First-principles data

Compound, Symmetry, System, Theory, Result
C15 Ir₂Y, #227, r²SCAN geometry, r2SCAN, G/A (ballistic) across (001) 0.311 ×10¹⁵ S/m²; G/A (ballistic) across (110) 0.294 ×10¹⁵ S/m²; G/A (ballistic) across (111) 0.295 ×10¹⁵ S/m²
trinickel phosphide, #82, r²SCAN geometry, LAK, G/A (ballistic) across (001) 0.609 ×10¹⁵ S/m²; G/A (ballistic) across (100) 0.354 ×10¹⁵ S/m²; G/A (ballistic) across (110) 0.351 ×10¹⁵ S/m²; G/A (ballistic) across (101) 0.576 ×10¹⁵ S/m²; G/A (ballistic) across (111) 0.550 ×10¹⁵ S/m²